* tellurium-doped Si3Ge (P-4m2) with [Te_Si] = 1.5×10²¹ cm⁻³ (4.17% of that sublattice), ordered alloy, periodic array of neutral dopants, site beside 2 Si and 2 Ge, at the undoped r2SCAN lattice, site symmetry mm2, no spin-orbit coupling: DFT-r2SCAN (remark: the same calculation in HSE06 missed its lab check; another form is close in energy, and other methods may prefer it) cc component of the optical mass tensor for undoped host bands rigidly filled to the same electron density 0.508 m0, free-carrier optical mass for light polarized perpendicular to c (rigid-band host, equal electron concentration) 0.429 m0